DFT results

According to r²SCAN+rVV10, tetrakis(dimethylamido)hafnium adsorbed on a full inhibitor layer of butylphosphonic acid (bound by BuPO3H2 + OH* → PC4H10O3* + H2O; 5.4 per nm²), less one molecule per cell, on amorphous Al2O3 with 7.2×10¹⁴ OH/cm² (1.11 nm² cell) (remark: one patch of a glass that a learned potential made; the reference layer relaxed to a lower form; the slab has a lower form) has a closest Hf···H contact, Hf of the molecule to H of an inhibitor of 3.04 Å, a z(Hf, precursor) − z(top heavy atom, undisturbed layer) of 0.3 Å and a net charge of the adsorbed molecule by Bader charge analysis of 0.03 e.
At the ωB97M-V//PBE0-D3(BJ) level, the gas-phase reaction Ir(thd)(chd) → Ir(chd) + thd (chd: 1,3-cyclohexadiene, thd: 2,2,6,6-tetramethyl-3,5-heptanedionato) (remark: not checked against measurements) shows a ΔH_diss(298 K) of the bond of 513.0 kJ/mol, a free energy change ΔG for the reaction at 298 K, 1 bar of 442 kJ/mol, a free energy change ΔG for the reaction at 500 K, 1 bar of 391 kJ/mol and a free energy change ΔG for the reaction at 700 K, 1 bar of 341 kJ/mol.